DFT results

[DFT (PBEsol)] MoPt2-type VNi2: formation energy per atom = -0.27 eV/atom
[MACE-MPA-0 (machine-learned potential)] orthorhombic Cd2HgSTe2 (#44): formation energy per atom = -0.38 eV/atom
[MS-PBEl] orthorhombic SrSiN2 (#64): formation energy per atom = -1.13 eV/atom
[PET-OMat-S+D3(BJ) (machine-learned potential)] rhombohedral Rb3LuCl6 (#148): formation energy per atom = -2.41 eV/atom